AuInSn$_3$ in Cc, No. 9 by r²SCAN => formation energy 0.0 eV per atom
Ga3InO6 in Cm by GGA-PBE => formation energy -1.8 eV per atom
Si$_2$CGe in Pmm2, No. 25, [100]–[001] shear strain: +6.75% by PBEsol+SOC => density of states within about 0.2 eV of the Fermi level 0.159 states/eV per atom, mean Fermi velocity 4.958 10⁵ m/s
CdMnSSe in Cm, No. 8 by optB88-vdW => mean electron effective mass 0.10 electron masses
nickel by r²SCAN => elastic constant C12 172.0 GPa, elastic constant C44 146.9 GPa, largest spin moment on one atom 0.776 μB, Poisson's ratio (Hill average) 0.286, longitudinal speed of sound in a polycrystal 6.264 km/s, transverse speed of sound in a polycrystal 3.428 km/s [measured: C12 = 151 GPa, C44 = 123.5 GPa (fcc, single crystal, 300 K, adiabatic), ordered moment = 0.6 μB (fcc, for Ni, 0 K, neutron diffraction), Poisson's ratio = 0.306 (hard temper), longitudinal speed of sound = 5.63 km/s (293 K, isotropic solid), transverse speed of sound = 2.988 km/s (polycrystal, ultrasonic)]
Sr$_2$H$_2$ClBr in P4mm, No. 99, pressurized to 8 GPa by GW (G0W0@LDA) => theoretical band gap 5.3 eV
CuAl$_3$ in Pm-3m, No. 221 by r²SCAN => volume 15 Å³ per atom
Y$_2$InGaO$_6$ in R3, No. 146 by MACE-MPA-0+D3(BJ) (machine-learned potential) => volume 13 Å³ per atom
Sn2WSiO8 in R3m, at 1 GPa by WC => volume 27 Å³ per atom
Al$_2$PAs in P3m1, No. 156 by GW (G0W0@PBEsol) => theoretical band gap 2.3 eV
Sr4LaMn5O15 in C2/m by r²SCAN => largest spin moment on one atom 3.060 μB
Fe$_3$Co$_6$GeSi$_2$ in P-3m1, No. 164 by GGA-PBEsol => theoretical band gap 0.0 eV
BaPbTi$_2$O$_6$ in Amm2, No. 38 by WC => hole mass (harmonic mean over directions) 0.620 m_e
BaSrCoNiO$_5$ in Pmmm, No. 47, pressurized to 8 GPa by GGA-PBE => density of states within about 0.2 eV of the Fermi level 0.733 states/eV per atom, spin polarisation near the Fermi level -86.32 %, largest spin moment on one atom 2.229 μB
beta-trigermanium tetranitride, -1% (0001) biaxial strain by r2SCAN+D3(BJ) => theoretical smallest direct gap 2.437 eV
In$_2$PCl in P-6m2, No. 187 by HSE06 => theoretical band gap 1.1 eV